Computed values

HSE06 on r2SCAN geometries gives an O atom (bonded to 2 In and 1 Ga; 2.86 Å from the defect) at interstitial H (charge -1; as H on metal; nearest metals Ga at 1.6 Å, In at 2.0 Å, Ga at 2.9 Å, Ga at 3.1 Å and Ga at 3.1 Å) in amorphous InGaZnO4 of low density (5.24 g/cm³) (remark: such values missed their lab check; a learned potential made the glass; usually not the lowest form at this charge) a ¹⁷O quadrupolar coupling constant C_Q of 4.57 MHz.

r2SCAN+rVV10 gives Sn_2 on Ru(0001)-(2×2)-O (0.25 ML, hcp sites) (before reaction with the surface) (remark: this method missed its lab check; the slab's magnetism may be an artefact) an energy of the heaped or upright form less the flat-lying form of 2.50 eV.

PBE0-D3(BJ) predicts that the gas-phase reaction ZnMe(NEtMe) → ZnMe(NHMe) + C2H4 has a magnitude of the imaginary frequency at the transition state of 1093 cm^-1, an internuclear distance of the partially broken C-H bond in the activated complex of 1.690 angstrom, an internuclear distance of the partially broken N-C bond in the activated complex of 1.548 angstrom and a forming N-H bond length in the transition state of 1.155 angstrom.

r2SCAN+rVV10 predicts that tricarbonyl(2,3-dimethylbutadiene)ruthenium adsorbed on a full inhibitor layer of bis(dimethylamino)dimethylsilane (bound by SiMe2(NMe2)2 + H* → SiC4H12N* + C2H7N; 2.1 per nm²) on a-SiO2 slab with 4.1 surface OH per nm² (cell footprint 1.45 nm²) (remark: one patch of a glass that a learned potential made; the slab has a lower form) has a minimum distance between hydrogen atoms of the molecule and hydrogen atoms of the inhibitors of 2.21 angstrom, a height of the precursor's Ru relative to the undisturbed layer's topmost non-H atom of 1.4 angstrom and a Q_Bader(adsorbate) of -0.01 e.

LDA gives polar orthorhombic (Pca21) HfO2 ((001) film at +3% biaxial strain, uniform polarization reversal through the tetragonal structure) (remark: not checked against measurements; the tetragonal structure is no minimum here, so the path may pass by others) a Ps = ΔP/2 along the c axis of 46.7 μC/cm2.

r2SCAN+rVV10//rev-vdW-DF2 gives an adlayer of atomic O on N/Ti-terminated TiN(100) (1.07 nm² cell) (remark: not checked against measurements; may be far too high, as forms that rebuild the surface were set aside) an adlayer formation energy per adsorbate at 7.5/nm², with gas-phase O2 as the reference state of -2.52 eV.

HSE06 ΔSCF on r2SCAN+rVV10 geometries gives a Si atom (in F3Si; bonded to 3 F, and to N of the surface) of reacted SiF4 (split into F3Si (on Al and N) and F (on Al)) on pristine AlN (10-10) facet (coverage = 1.08/nm2) (remark: not checked against measurements; other products may be lower) a XPS chemical shift of Si 2p3/2 vs. Si bonded to 4 F in SiF4(g) of -2.85 eV.

ωB97M-V//ωB97X-D3(BJ) predicts that gaseous IrH2Cl2⁺ (cation of: dichlorodihydridoiridium) has a spin multiplicity of the lowest electronic state of 3.